First-principles data

aqueous [CoBr(H2O)5]²⁺, octahedral, singlet by ωB97M-V/SMD//B3LYP-D4 with no outer waters (remark: a species may have a lower form) -> Wiberg bond order of the Co–Br bond 0.64, smallest WBI between Co and a coordinated water molecule 0.26, Co–H₂O Wiberg bond order (highest value) 0.35